Computed values

| crystal | system | theory | remark | reaction energy (electronic) [eV] | ΔG at 200 °C with each gas at 1 bar [eV] | ΔG at 300 °C with each gas at 1 bar [eV] | ΔG at 400 °C with each gas at 1 bar [eV] |
|---|---|---|---|---|---|---|---|
| the reaction Ru(CH3)Cp(CO)2(g) + CH3CH2OH(g) → Ru(s) + CpH(g) + CH3CHO(g) + 2 CO(g) + CH4(g) | - | rev-vdW-DF2 | this method missed its lab check, putting depositions too far uphill | 1.84 | -0.50 | -0.93 | -1.35 |
| reaction 4/3 AlH3(N(CH3)3)(g) + 1/2 [RhCl(CO)2]2(g) → RhAl(s) + 1/3 AlCl3(g) + 4/3 N(CH3)3(g) + 2 CO(g) + 2 H2(g) | - | optB88-vdW//rev-vdW-DF2 | this method missed its lab check, putting depositions too far uphill | -1.32 | -3.84 | -4.32 | -4.80 |
| reaction Nb(CH3)3Cl2(g) + 3/2 Si2H6(g) → NbSi2(s) + SiCl2(g) + 3 H2(g) + 3 CH4(g) | - | RPBE//rev-vdW-DF2 | this method missed its lab check, putting depositions too far uphill | -3.31 | -5.44 | -5.89 | -6.33 |
| reaction 3/2 [RhCl3]2(g) + 17/6 Si3H8(g) → Rh3Si4(s) + 9/2 SiCl2(g) + 34/3 H2(g) | - | RPBE//rev-vdW-DF2 | this method missed its lab check, putting depositions too far uphill | -10.55 | -17.19 | -18.42 | -19.66 |
| Ni(PF3)4(g)/SiH2I2(g) process that deposits one formula unit of solid NiSi and evolves 4 PF3(g) and 2 HI(g) | - | RPBE//rev-vdW-DF2 | this method missed its lab check, putting depositions too far uphill | 1.74 | -1.38 | -1.95 | -2.52 |
| the reaction CoCp(CO)2(g) + 4 SiH3Cl(g) → CoSi2(s) + 2 SiCl2(g) + 5/2 C2H2(g) + 2 CO(g) + 6 H2(g) | - | r2SCAN+rVV10//rev-vdW-DF2 | this method missed its lab check, putting depositions too far uphill | 8.90 | 3.51 | 2.51 | 1.51 |
| reaction 3 Ir(CH2CHCH2)(CO)3(g) + 5/3 Si3H8(g) → Ir3Si5(s) + 3 CH3CHCH2(g) + 9 CO(g) + 31/6 H2(g) | - | optB88-vdW//rev-vdW-DF2 | this method missed its lab check, putting depositions too far uphill | -1.56 | -9.45 | -10.98 | -12.49 |
| reaction Rh(acac)3(g) + 9 Zn(C2H5)2(g) → Rh(s) + 9 Zn(g) + 45/2 C2H4(g) + 6 CO(g) + 21/2 H2(g) | acac: acetylacetonate | RPBE//rev-vdW-DF2 | this method missed its lab check, putting depositions too far uphill | 23.85 | -4.10 | -9.16 | -14.19 |
| the reaction MoF6(g) + 3 HCOOH(g) → Mo(s) + 3 CO2(g) + 6 HF(g) | - | rev-vdW-DF2 | this method missed its lab check, putting depositions too far uphill | 1.48 | -1.86 | -2.51 | -3.17 |
| reaction Ni(iPr-dad)2(g) + 4 SiH3Cl(g) → NiSi2(s) + 4 CH3C(CH2)NH2(g) + 2 SiCl2(g) + 2 C2H4(g) + 4 H2(g) | iPr-dad: 1,4-diisopropyl-1,4-diazabutadiene | r2SCAN+rVV10//rev-vdW-DF2 | this method missed its lab check, putting depositions too far uphill | 3.82 | -1.69 | -2.79 | -3.89 |
| reaction 1/2 AlH3(N(CH3)3)(g) + 1/2 [IrCl3]2(g) → Ir(s) + 1/2 AlCl3(g) + 1/2 N(CH3)3(g) + 3/2 HCl(g) | - | r2SCAN+rVV10//rev-vdW-DF2 | this method missed its lab check, putting depositions too far uphill | -3.56 | -4.54 | -4.74 | -4.93 |
| reaction 2 Ru(dmbd)(CO)3(g) + 3 SiCl4(g) + 4 H2(g) → Ru2Si3(s) + 4 CH3CCH(g) + 6 CO(g) + 12 HCl(g) | dmbd: 2,3-dimethylbutadiene | rev-vdW-DF2 | this method missed its lab check, putting depositions too far uphill | 19.31 | 8.63 | 6.62 | 4.63 |